{"compound": "pristine RuAl(110)", "system": "surface Ru atom (bonded to 6 Al and 4 Ru, and to C of the adsorbate; 0.1 Å above the adsorbate-free surface's top heavy atom; one of 2 alike) beside intact adsorbed CoCp(CO)2, θ = 1.00 nm⁻²", "method": "RPBE ΔSCF on r²SCAN+rVV10 geometries", "remark": "its lab check passed, but had no case like this; its calibration, in a metal, may not carry over", "core-level Ru 3d5/2 binding energy (from the Fermi level, calibrated to one measured line) [eV]": 279.12}
{"compound": "graphite(0001)", "system": "one impact of a neutral 42 eV Ar atom, incident along the normal, on a line that passes 0.08 Å from C at the top and 1.36 Å from C at the top, slab at 0 K, depths below the host's highest atom, negative above it", "method": "r²SCAN molecular dynamics", "remark": "one trajectory, not a mean", "kinetic energy of the projectile (at 0.9 fs) [eV]": 42.03, "kinetic energy of the projectile (at 5.5 fs) [eV]": 41.78, "kinetic energy of the projectile (at 10.1 fs) [eV]": 39.63, "kinetic energy of the projectile (at 15 fs) [eV]": 30.11, "kinetic energy of the projectile (at 19.8 fs) [eV]": 14.13, "kinetic energy of the projectile (at 22.3 fs) [eV]": 7.34}